Calculated properties

Pb6Se5Te (space group C2/m), neutral vacancy on the Pb sublattice (site 1 of 2), 36-atom host supercell, chemical potentials taken from the elemental phases by DFT-HSE06 (remark: doubtful: it includes the strain energy of another functional's geometry) => formation energy 2.7 eV